According to DFT-r2SCAN, tetragonal La2CaS4 (space group I-42d) has a static relative permittivity of 21.1.
At the DFT-PBEsol level, rhombohedral MoZrLiNaO6 (space group R3) shows a static relative permittivity of 39.7.
At the DFT-PBEsol level, orthorhombic ZnMgO2 (space group Pmn21) (-1% equibiaxial strain in (001)) shows a static relative permittivity of 7.2.
At the PBE+D3(BJ) level, hexagonal BiTeF (space group P63mc) shows a static relative permittivity of 31.5.
At the DFT-PBEsol level, NaMgF3 (space group Pnma) (+2.25% biaxial strain in the (001) plane) shows a static relative permittivity of 8.1.
At the DFT-PBEsol level, anti-CdCl2-type Cs2O (space group R-3m) (-3.6% biaxial strain in the (0001) plane, other dimensions held) (remark: doubtful) shows a static relative permittivity of 11.3.
According to DFT (LDA), HfGeO4 (space group Cmmm) has a static relative permittivity of 19.3.
According to DFT-PBE, cubic Sn3SiC4 (space group P-43m) (+2.4% equibiaxial strain in (001)) has a static relative permittivity of 14.1.
According to DFT-PBEsol, zinc-blende GaN (space group F-43m) (-2.4% biaxial strain in the (001) plane) has a static relative permittivity of 10.2. Measurements on unstrained GaN (zincblende, F-43m) find a static permittivity of 9.3.
At the DFT-PBEsol level, ZrNF (space group F-43m) (+0.5% uniaxial strain along [001]) shows a static relative permittivity of 35.6.
According to DFT-PBE, calcite-type ScBO3 has a static relative permittivity of 15.1.
According to DFT-PBEsol, 4H-SiC (biaxially strained by +1% in the (0001) plane, cell otherwise fixed) has a static relative permittivity of 10.7. As measured, unstrained SiC (4H, P63mc) has a static permittivity of 9.66 (300 K).
At the DFT-r2SCAN level, AgI (space group F-43m) (+3% biaxial strain in the (001) plane) shows a static relative permittivity of 6.7. Experiment gives unstrained AgI (zinc blende, F-43m) a static permittivity of 7.
At the DFT-PBE level, LaLuO3 (space group P3m1) (-1.6% uniaxial strain along [0001]) shows a static relative permittivity of 23.0. Experimentally, unstrained LaLuO3 (perovskite, Pnma) has a static permittivity of 22 (single crystal).
At the DFT-PBEsol level, trigonal GaSc2N3 (space group P-3m1) shows a static relative permittivity of 45.8.
At the DFT-PBE level, trigonal In2YN3 (space group P-3m1) (remark: doubtful) shows a static relative permittivity of 44.9.
At the DFT-PBEsol level, HfGe3O8 (space group P-42m) (remark: doubtful) shows a static relative permittivity of 28.8.
At the DFT (LDA) level, alpha-cristobalite SiO2 (space group P43212) (+6.75% shear strain between [001] and [100]) shows a static relative permittivity of 4.2. As measured, unstrained SiO2 (cristobalite, P41212) has a static permittivity of 3.81 (ceramic, microwave frequency).
According to DFT-r2SCAN, tetragonal AgLiBaGeSe4 (space group I-4) (uniaxial [001] strain of +2%) (remark: doubtful) has a static relative permittivity of 10.2.
At the DFT-r2SCAN level, trigonal Ga2InSc3N6 (space group P3m1) (biaxially strained by -3.6% in the (0001) plane, cell otherwise fixed) shows a static relative permittivity of 31.8.
According to DFT-PBE, InGaAlP3 (space group Cm) has a static relative permittivity of 12.6.
According to DFT-PBEsol, trigonal GaBN2 (space group P3m1) has a static relative permittivity of 10.5.
According to DFT-PBEsol, delafossite RhCuO2 (space group R-3m) (remark: doubtful) has a static relative permittivity of 13.4.
According to RPBE, alpha-AlLiO2 (space group R-3m) (uniaxial [0001] strain of -1%) has a static relative permittivity of 13.0.